DFT results

β-beryllium oxide, +1.2% biaxial strain in the (001) plane / GGA-PBEsol / strain energy E_s: 2.324 meV/atom / mean biaxial stress (tension positive): 4.819 GPa
ZrTiO4 [C2], +3% biaxial strain in the (001) plane, other dimensions held / GGA-PBEsol / strain energy E_s: 22.66 meV/atom / mean biaxial stress (tension positive): 8.582 GPa
Mg2Cd2HgTe5 [Imm2], -1.6% biaxial strain in the (100) plane / GGA-PBEsol / strain energy E_s: 3.271 meV/atom / mean biaxial stress (tension positive): -0.962 GPa
CsRbTeF6 [P3], -1% biaxial strain in the (0001) plane / r²SCAN / strain energy E_s: 0.494 meV/atom / mean biaxial stress (tension positive): -0.424 GPa
nickel germanate [Fd-3m], +1% biaxial strain in the (001) plane / rigid-ion Morse (force field) / strain energy E_s: 1.701 meV/atom / mean biaxial stress (tension positive): 2.643 GPa
half-Heusler ErPtBi, +2% biaxial strain in the (001) plane, other dimensions held / CHGNet 0.3.0 (machine-learned potential) / strain energy E_s: 11.53 meV/atom / mean biaxial stress (tension positive): 3.334 GPa
In4P2AsSb [P3m1], -3% biaxial strain in the (0001) plane / GGA-PBEsol / strain energy E_s: 19.10 meV/atom / mean biaxial stress (tension positive): -3.711 GPa
Li2AlGaI8 [C2], +1.5% uniaxial strain along [001], other dimensions held / GGA-PBEsol / strain energy E_s: 0.234 meV/atom / uniaxial stress (tension positive): 0.125 GPa
CN [Pnnm], +2.4% biaxial strain in the (010) plane, other dimensions held / MACE-MPA-0 (machine-learned potential) / strain energy E_s: 19.50 meV/atom / mean biaxial stress (tension positive): 20.03 GPa
stannite copper cadmium tin sulfide, +1.2% uniaxial strain along [100] / GGA-PBEsol / strain energy E_s: 0.390 meV/atom / uniaxial stress (tension positive): 0.511 GPa
titanium dioxide [Pna2_1], -2% uniaxial strain along [010] / PET-OMAD-S (machine-learned potential) / strain energy E_s: 0.963 meV/atom / uniaxial stress (tension positive): -0.624 GPa
2H-molybdenum ditelluride, -0.5% uniaxial strain along [0001] / r2SCAN+rVV10 / strain energy E_s: 0.125 meV/atom / uniaxial stress (tension positive): -0.216 GPa